Calculated properties

| Crystal | Space group | Case | Theory | Remark | Result |
|---|---|---|---|---|---|
| isolated slab with 6 metal-atom layers built from bulk ferroelectric Pca21 Hf0.5Zr0.5O2 in the (001) orientation | - | polar axis c, Hf and Zr in alternate planes, with 2 × (O replaced by NH) on each face per 26 Å² cell, faces named by its polarization as cut | r²SCAN+rVV10 | not checked against measurements; the film left that phase as it relaxed, and what it became depends on the search | half the slab's total excess 2D stress along the 5.04 Å lattice vector (tensile positive) -2.18 N/m; surface excess stress per side of the slab, at right angles to the 5.04 Å cell axis (negative if compressive) 1.40 N/m; magnitude of the shear component of the excess stress per face along the 5.04 Å axis 4.43 N/m |
| non-crystalline Al2O3 bearing 7.2 fluorine atoms per nm² | - | etch step HF(g) → F (on 1 Al) + H (on 1 O), with the surface's O-Al and O-Al parted (HF splitting its H-F bond, starting over Al and O), lateral cell size: 1.11 nm² | r²SCAN+rVV10 | one patch of a glass that a learned potential made; the surface is metastable, as it has a lower form | fluorine–hydrogen separation in the transition state for the bond that breaks 1.06 angstrom; lower-bound value of the transition structure's imaginary frequency 316 cm⁻¹ |
| solid Ni(thd)2(tmeda) | - | P21/c phase, molecular solid, 4 formula units in each primitive cell | PBE0-D4//rev-vdW-DF2 | the same calculation in rev-vdW-DF2 missed its lab check on differences between like compounds | sublimation energy excluding zero-point and thermal contributions 113.7 kJ/mol; ΔH_sub(298 K) estimated as ΔE_static − 2RT 108.8 kJ/mol; D4 vdW part of the vibrationless sublimation energy 139.2 kJ/mol |
| freestanding (111) film of cubic-phase CeO2 (fluorite, space group Fm-3m) with a thickness of 6 cation layers | - | 1×2 lateral cell, bare surfaces | one-shot HSE06 on r²SCAN+rVV10 orbitals and geometries | not checked against measurements; one-shot gaps come out too wide in this compound; the k-mesh can miss a band edge | E_vac − E_CBM averaged over both faces 2.76 eV; calculated bandgap energy (counting any surface states) 4.4 eV |
| tetragonal (P42/nmc) ZrO2 | - | clamped to the polar phase's (011) plane at +2% biaxial strain, in its own lowest orientation | r²SCAN+rVV10 | this method missed its lab check | total energy relative to the ferroelectric orthorhombic (Pca2_1) film 39.3 meV per formula unit |
| beta-Si3N4 | P6_3/m, No. 176 | Pd substituting for Si, charge 0, spin 1, about C1 symmetry, nucleus: N with 2 Si at 1.69 Å and 1 Pd at 1.95 Å, 1.95 Å from the atom with the most spin | DD-PBE0 on HSE06 geometries | the ground state is unsure; the sign means little, as η is near 1 | ¹⁴N quadrupole coupling constant e²qQ/h -2.15 MHz |
| glassy Al2SiO5 | - | one Ne atom, at one cell's bottleneck, in a ring of 4 Al, 2 Si and 6 O atoms, centred 1.86 Å from the nearest atom of the undisturbed glass, closest contact Ne to O 2.25 Å | transition-state theory on r²SCAN+rVV10 | not checked against measurements; a learned potential made the glass; uncertain by an order of magnitude or more; a real film may be far more permeable | cell-specific log10 permeability (mol/(m s Pa), dilute gas, T = 25 °C) -41.6; cell-specific log10 permeability (mol/(m s Pa), dilute gas, T = 200 °C) -31.4; cell-specific log10 permeability (mol/(m s Pa), dilute gas, T = 400 °C) -26.2; cell-specific log10 permeability (mol/(m s Pa), dilute gas, T = 900 °C) -21.0 |
| hexagonal GeO2 | - | Al substituting for Ge, M_tot = 2 μ_B at q = +1, M_tot = 1 μ_B at q = 0, metastable state at q = +1 | DD-r²SCAN | - | donor level (+/0) above E_v 1.72 eV; donor level (+/0) below E_c 6.11 eV |
| hydroxylated rutile SnO2(110), with 4.7 terminal OH and 4.7 bridging OH per nm² | - | surface O atom (bonded to Sn, and to Sn of the adsorbate; accepting an H bond from O; level with the adsorbate-free surface's top heavy atom) beside the adsorbed product of the step (O)2Sn(NMe2)2* + H2O → (O)2Sn(NMe2)(OH)* + HNMe2 (earlier: Sn(NMe2)4 binds at O-H and loses NMe2 as HNMe2, then the grafted group loses NMe2 as HNMe2 to another O-H), coverage 0.78 per nm² | HSE06 ΔSCF on r²SCAN+rVV10 geometries | its lab check passed, but had no case like this; one NMe2 had taken a further hydrogen beforehand, which the equation doesn't show; the product may have lower forms | O 1s binding energy (referenced to the vacuum level of the adsorbate-free surface, calibrated to one measured line) 535.34 eV; ΔBE(O 1s) vs. the substrate peak -0.69 eV |
| silicon (100) (clean p(2×2) buckled-dimer starting surface, added fluorine coverage 13.5 nm⁻²) | - | one impact of a neutral 15 eV Ar atom, incidence along the normal, b = 1.30 Å to F at height 0.8 Å above the top and b = 1.50 Å to F at height 0.6 Å above the top, aimed 0.1 Å from the highest Si atom, slab at 0 K, depths referenced to the host's highest atom, positive below, negative above | r²SCAN molecular dynamics | the total energy wasn't well conserved; one trajectory, not a mean | increase in potential energy at t = 1.3 fs -0.03 eV; increase in potential energy at t = 8.9 fs 0.14 eV; increase in potential energy at t = 16.6 fs 1.61 eV; increase in potential energy at t = 26.3 fs 6.59 eV; increase in potential energy at t = 30.1 fs 7.78 eV; increase in potential energy at t = 52.3 fs 5.45 eV |
| the aqueous cleavage of the Si-C bond of Si(OH)3-C2H5 (a cluster model of a low-k film, as made or after a plasma) by HF2⁻ | - | 3 further explicit waters, etchant at 1 mol/L, associative path | ωB97M-V/SMD//B3LYP-D4 | this method missed its lab check; the change with temperature is unreliable | ΔG‡(80 °C, largest rise from reactants or any earlier minimum) 166.4 kJ/mol; lg(k/s⁻¹) per bond from Eyring theory at 80 °C and c(etchant) = 1 mol/L -11.7 |
| CH3* → CH2* + H* on CH3-precovered Ir(211) (8.2 CH3/nm²) | - | periodic surface cell of 1.09 square nanometres | harmonic transition-state theory on rev-vdW-DF2 | this method missed its lab check on clean surfaces' barriers; the layer rearranges into a higher form than its reference, and a lower one may exist; the barrier may be too high, as the path starts above the reactants' lowest state | log₁₀(k_−1/s⁻¹), reverse step, per site with θ = 1 for each reacting adsorbate, T = 300 °C 7.3 |
| solid Ni(tBu-dad)2 | - | molecular crystal, space group P21/c | rev-vdW-DF2 | - | density 1.206 g/cm³; length of the unique-axis lattice vector 17.834 angstrom; lowest zone-center optical phonon frequency 26 cm⁻¹ |
| bixbyite In2O3 exposing an adsorbate-free (111) plane | - | C atom (bonded to 3 H and Si; C-Si 1.88 Å) of intact adsorbed SiMe2(NMe2)2, adsorbate coverage of 0.56 per nm² | r²SCAN ΔSCF on r²SCAN+rVV10 geometries | its lab check passed, but had no case like this | C 1s binding energy (referenced to the vacuum level of the adsorbate-free surface, calibrated to one measured line) 290.18 eV |
| amorphous InGaZnO4 surface with 6.9 OH groups per nm² | - | band of the O-H stretch of hydrogen-bonded OH bonded to Ga (one mode per cell) at the reacting site after the step O-H* + O-AlMe2* → (O)2AlMe* + CH4 (earlier: AlMe3 monomer binds at O-H and loses Me as CH4), slab model with a cell area of 1.2 nm² | DFT (PBEsol) | such values missed their lab check in r2SCAN+rVV10; one small patch, and a learned potential made the glass; another conformer than in r2SCAN+rVV10; the product may have lower forms | ν̃_harm 3437 cm⁻¹ |
| GaN | - | Ca–Li complex (Ca_Ga–Li_Ga), charge -2, spin 1/2, about Cs symmetry, nucleus: Ga with 4 N at 1.92 to 1.96 Å, 4.65 Å from the atom with the most spin, mean of 2 alike | r²SCAN on HSE06 geometries | - | ⁶⁹Ga quadrupole coupling constant 4.73 MHz; atomic spin population (Voronoi partitioning) 0.002 electrons |
| the transition state of the gas-phase abstraction W(CH3)6 + O → W(CH2)(CH3)5 + OH | - | triplet path | ωB97X-V | - | length of the breaking C–H bond 1.23 angstrom; Mayer bond order of the breaking C–H bond 0.63; incipient O–H bond distance 1.33 angstrom; O–H Mayer bond order (forming bond) 0.37 |
| InP | - | Cd–P complex (Cd_In–P_In), charge +1, Cs symmetry, local vibrational mode: the 3rd highest of 9 found about its light atoms | PBEsol at r²SCAN's lattice | further local modes may be missing | harmonic frequency calculated in the 64-atom host supercell with one k-point 366 cm⁻¹ |
| trimethylsilyl chloride on clean Re(0001) | - | not dissociated, surface concentration 0.95E14 cm-2 | rev-vdW-DF2 | the same calculation in r2SCAN+rVV10 missed its lab check; at best metastable, as a reacted form is lower in r2SCAN+rVV10 | electronic adsorption energy ΔE_ads, exothermic negative -0.68 eV |
| clean AlN(10-10) | - | Cl atom (bonded to Al of the surface) of reacted Cl2 (split into Cl (on Al) and Cl (on N)), adsorbate coverage of 1.08 per nm² | HSE06 ΔSCF on r²SCAN+rVV10 geometries | its lab check passed, but had no case like this; other products may be lower | Cl 2p3/2 binding energy (referenced to the vacuum level of the adsorbate-free surface, calibrated to one measured line) 203.44 eV |
| 4H-SiC | P63mc | P on Si's site next to a vacancy of C, on the quasi-cubic site of C and the quasi-cubic site of Si, net spin 0 μB at charge +1 and 1 μB at charge 0, in a metastable form at charge +1 | HSE06 hybrid DFT | such values missed their lab check | luminescence band width at 0 K for capture of a hole by the defect with charge 0 0.37 eV |
| EtCOOH adsorbed on bare monoclinic HfO2(-111) | - | not dissociated, surface concentration 0.76E14 cm-2 | r²SCAN+rVV10 | at best metastable, as a reacted form is lower in r2SCAN+rVV10; a bond of the surface opens | net atoms-in-molecules (Bader) charge on the adsorbate -0.11 e; vacuum level shift upon adsorption -0.24 eV |
| F on O's site in amorphous In-Ga-Zn oxide (In:Ga:Zn = 2:3:1) | - | at an O site originally bonded to Ga at 1.86 Å, Ga at 1.87 Å, In at 2.30 Å | HISS | a learned potential made the glass; not checked against measurements; one site in one model; includes a lasting rearrangement of the glass | Fermi level, counted upwards from the conduction band minimum, at which the ion takes two electrons and parts into a neutral O vacancy and a distant ion (charge +1) 0.31 eV |
| bare Cu(100) | - | Cl atom (bonded to 4 Cu of the surface; one of 2 alike) of reacted Cl2 (split into 2 × Cl (on Cu)), coverage 0.99 per nm² | r²SCAN+rVV10 | other products may be lower | minimum Cl–Cu bond distance to the substrate 2.45 angstrom; maximum Cl–Cu bond distance to the substrate 2.46 angstrom; vertical offset Δz from the highest non-H atom of the pre-adsorption surface 1.7 angstrom |